* CaNi2P4 (Fddd), (010) surface, 9.2 Å film: HSE06 vacuum work function 4.05 eV
* Ta3V2Mo3 (Immm), (010) surface, 6.7 Å film: HSE06 vacuum work function 4.90 eV
* Mo3N2 (R-3m), (10-11) surface, 4.9 Å film: HSE06 vacuum work function 4.50 eV
* Ir2Pt, (010) film, about 12 Å thick, with Rh for the outermost Ir: HSEsol vacuum work function 5.58 eV
* Pd₇Au₃ (C2/m, monoclinic), (110) facet, 7.6 Å thin film: PBEsol vacuum work function 5.21 eV
* PdNb2Te6 (C2/m), sheet, 2 layers: optB88-vdW vacuum work function 4.90 eV
* BaCu₂Sb₂ (P4/nmm, tetragonal), (100) facet, 6.9 Å thin film: PBEsol vacuum work function 3.89 eV
* Ti₅Fe₄Rh (P4/mmm, tetragonal), (110) facet, 6.2 Å thin film: r²SCAN (remark: doubtful) vacuum work function 4.43 eV
* Y3Cu2In3 (P-62m), (10-10) surface, 12.9 Å film: LDA vacuum work function 3.66 eV
* Ni₂SnSb, film, in (010) orientation,, ~10 Å thick, indexed on the ordered crystal's axes, outermost Sn replaced by Ge: LDA vacuum work function 4.61 eV
* MgYAuCu (F-43m, cubic), (110) facet, 7.1 Å thin film: r2SCAN+D3(BJ) vacuum work function 3.33 eV
* Mn₂ZnGa (Fm-3m, cubic), (110) facet, 8.3 Å thin film: HSE06 vacuum work function 4.18 eV